Computed values

Formula, Space group, System, Theory, Remark, Result
Ta5Mo3, P4/mmm, -, BEEF-vdW, doubtful: it includes the strain energy of another functional's geometry, formation enthalpy -0.16 eV per atom
α-Mg2C3, -, "Zn-on-C substitution (2-fold site), 1 in 24", N12, "doubtful: the moment doesn't fit the electron count, so bands are partly filled on this k-mesh", cell spin magnetic moment 1.861 Bohr magnetons; largest atomic spin magnetic moment 0.181 Bohr magnetons
Y3Pd2Ga3Ge, P-62m, -, PET-OMat-S (machine-learned potential), without LO-TO splitting, top zone-centre optical mode 185 1/cm
ZrWMoN2 (010) surface, Cc, 10.4 Å film, r2SCAN+SOC, -, WF 3.26 eV
Sr2Ni3, Immm, -, PBEsol, -, lowest optical-branch frequency at the BZ center (negative for an imaginary mode) 95.56 1/cm
Ti3MoRh, Cmcm, "(001) surface, 6.6 Å film", HSE12s, -, calculated band gap Eg 0.00 eV
ScIrCoB2, I-4m2, "neutral Ir-on-Co antisite, 25-atom cell", LDA, -, electronic density of states near the Fermi level (within about 0.4 eV) 0.477 states/eV per atom
NpIrSn, P-62m, -, PBEsol, -, a-axis lattice constant 7.295 Å; cell parameter along the c axis 3.979 Å
Cd2HgZn3S6, P3m1, "Cu substituting for Zn (site 1 of 3), 1 in 12", HSE06, doubtful, cell spin magnetic moment 0.000 Bohr magnetons; largest atomic spin magnetic moment 0.036 Bohr magnetons
AgZn2GaS4, -, "slab cut parallel to the (100) plane, about 11 Å thick ({110} on the underlying tetragonal axes), with O for the outermost S", SOGGA, -, ionization potential 6.46 eV
CaNiGa2, Cmcm, "(001) surface, 17.2 Å film", PBEsol, -, WF 4.15 eV
HfPtTe4, P-3m1, "neutral Pt-site vacancy, 24-atom cell, from the pure elements", rVV10, -, E_f 2.63 eV
PdAg3 (100) surface, Pmmn, 11.6 Å film, r2SCAN+SOC, -, WF 4.55 eV
YScIrNi, F-43m, -, r2SCAN, -, a-axis lattice constant 6.592 Å; ρ_calc 8.923 g/cc; mean nearest-neighbour (NN) spacing 2.854 Å; minimum distance between any two atoms 2.854 Å
Hf6NbC7, R-3m, "neutral C-site vacancy (site 4 of 4), 42-atom cell, from the pure elements", r2SCAN+rVV10, -, E_f 1.53 eV
Co3CuSn6, P3m1, -, PBEsol, -, formation enthalpy -0.09 eV per atom